Simulation summary

Compound; System; Functional; Remark; Result
SiSiSi(a) → Si2(a) + Si(a) on the Mo(321) facet; -; optB88-vdW//rev-vdW-DF2; "not checked against measurements; an adsorbate's atoms are at most weakly bonded to each other"; Δ_rE for separately adsorbed species -0.15 eV
gas-phase dissociative ionization e⁻ + i-C3F7 → CF3CCF3⁺ (rearranged) + F + 2 e⁻; parent molecule: heptafluoroisopropyl radical; ωB97M-V//ωB97X-D3(BJ); not checked against measurements; E_th (thermochemical, 0 K) 13.13 eV
low-density non-crystalline InGaZnO4 (mass density 4.75 g/cm³); "O atom (bonded to 2 In and 2 Zn; 3.52 Å from the defect) at interstitial H (charge +1; as a hydroxyl; nearest metals In at 2.8 Å, In at 2.8 Å, Ga at 2.8 Å, In at 2.9 Å and Ga at 2.9 Å)"; LAK on r2SCAN geometries; "such values missed their lab check; a learned potential made the glass"; ¹⁷O quadrupole coupling constant (C_Q) -2.71 MHz
fluorinated m-ZrO2(-111) with 18.0 F/nm²; ligand transfer F* + HCl → Cl* + HF, which hands Cl to a top Zr atom (originally bonded to 5 F and 3 O), lateral cell area of 1.33 nm²; r2SCAN+rVV10; "not checked against measurements; the ligand ends on another atom; the starting site has a lower form; the surface is metastable, as it has a lower form"; energy of reaction between the separated reactants and the separated products 0.39 eV
gas-phase reaction Sn(dmap)2 → Sn(dmap) + dmap; dmap: 1-dimethylamino-2-propoxo; a collision-limit estimate on PBE0-D3(BJ); not checked against measurements; "upper limit of log10 k∞ (k∞ in s⁻¹) at 200 °C -18.5; upper limit of log10 k∞ (k∞ in s⁻¹) at 300 °C -11.5; upper limit of log10 k∞ (k∞ in s⁻¹) at 400 °C -6.5"
a-InGaZnO (In:Ga:Zn = 1:3:2); "O atom (bonded to 1 In, 1 Ga and 1 Zn; to 1 In, 2 Ga and 1 Zn without the defect; 3.07 Å from the defect) at an O vacancy (charge +2; the missing O was bonded to 1 In, 1 Ga and 1 Zn; nearest metals Zn at 2.4 Å, In at 2.5 Å, Ga at 2.8 Å, Zn at 3.1 Å and Zn at 3.3 Å)"; DFT-r2SCAN; "not checked against measurements; a learned potential made the glass; without the cell's charged background, about 0.2 eV higher per unit of positive charge; with the core hole its sign may differ"; "initial-state O 1s binding energy relative to the average for oxygen in the defect-free film -0.11 eV; O 1s BE shift (initial state only, same atom, defective minus pristine) -0.20 eV"
a-InGaZnO (In:Ga:Zn = 1:1:2); "Ga atom (neighbours O at 1.83, 1.85, 1.86 and 1.97 Å; nearest metal Zn at 3.18 Å), pristine structure from quench run 5"; HSE06 ΔSCF on r2SCAN geometries; "not checked against measurements; a learned potential made the glass"; Ga 2p binding energy relative to the average for gallium in the defect-free film -0.06 eV
the reaction RhH(PF3)2* → Rh(PF3)2* + H* on Rh(111); -; harmonic transition-state theory on optB88-vdW//rev-vdW-DF2; the same calculation in rev-vdW-DF2 missed its lab check on barriers; log10 of the reverse rate constant in s⁻¹ at 300 °C, per site at unit coverages 12.5
gaseous [Ba(NMe2)2]2; -; PBE0-D3(BJ); -; "shortest Ba–N bond distance between the central atom and a ligand 2.439 Å; longest Ba-N bond length, centre to ligand 3.010 Å; intrinsic atomic orbital (IAO) charge of the central Ba atom 1.88 e; Bader charge of the central Ba atom 1.53 e; internuclear distance between the central atoms 3.646 Å"
the gas-phase dissociative ionization e⁻ + PH2(NMe2) → PH(NMe2) + H⁺ + 2 e⁻; -; B2GP-PLYP-D3(BJ)//ωB97X-D3(BJ); not checked against measurements; E_th (thermochemical, 0 K) 16.61 eV
antipolar orthorhombic (Pbca) Hf0.5Zr0.5O2 co-doped with 12.5 cat.% Lu and 12.5 cat.% Nb; stress-free, Hf12Zr12Lu4Nb4O64 SQS supercell, one configuration; r2SCAN+rVV10; not checked against measurements; energy relative to the polar orthorhombic Pca2_1 phase -15.5 meV per formula unit
Cu2O(100) with a bridging OH density of 5.6 nm⁻², as a model of the native oxide on Cu; "H2 adsorbed on a full inhibitor layer of acetic acid (bound by AcOH + OH* → C2H3O2* + H2O; 5.6 per nm²), lateral cell area: 1.43 nm²"; r2SCAN+rVV10; the reference surface relaxed to a lower form; "d_min(H_molecule–O_surface) 2.66 Å; net QTAIM (Bader) charge of the adsorbed species 0.00 e"